Calculated properties

## BaAl2AgGe (space group I4mm)
BLYP results
density of states N(E) averaged over approximately EF ± 0.2 eV: 0.261 states/eV per atom

## Ga2PSb (space group Cm)
DFT (r2SCAN) results
atomic volume: 24.2 Å^3/atom

## GeSb2Te4 (space group R3m)
DFT-LDA results
atomic volume: 30.3 Å^3/atom

## Rh4Ni2AlIn5 (space group I4/mmm), on the lattice of Co4Ni2AlIn5
MACE-MPA-0 (machine-learned potential) results
remark: without LO-TO splitting
highest-frequency Γ mode without LO–TO splitting: 283 cm⁻¹

## Ba3In2O6 (space group I4/mmm), -1% biaxial strain in the (110) plane
hybrid DFT (HSE06) results
computed direct band gap: 2.831 eV

## La2Zn2PSbO2 (space group P4mm)
DFT (PBEsol) results
atomic volume: 19.0 Å^3/atom

## AgCuAl2O4 (space group P-6m2), -3.6% biaxial strain in the (0001) plane, other dimensions held
LDA+U results
static dielectric constant ε0: 10.0

## In4C2SSe (space group I-4)
hybrid DFT (HSE06) results
computed direct band gap: 1.268 eV